Calculated properties

Calculations on Cl8CsFe2Pb (space group P-1) with r2SCAN+U+rVV10 yield a mean Bader basin volume (Cs) of 38.5 Å³, a mean Bader basin volume (Pb) of 24.2 Å³, a mean Bader basin volume (Fe) of 12.2 Å³ and a mean Bader basin volume (Cl) of 33.0 Å³.